crystal & theory & remark & distance to the nearest Ru atom (at its lowest site) [Å] & height above the clean surface's outermost atom (at its lowest site) [Å] & Bader charge (at its lowest site) [e] & magnitude of its Hirshfeld spin moment (at its lowest site) [μB] \\
\hline
single W adatom on one pseudomorphic layer of Ru grown on Ir(111) & r2SCAN+rVV10 & the program warned about an electronic state; the added element's arrangement is assumed & 2.33 & 1.68 & 0.53 & 0.00 \\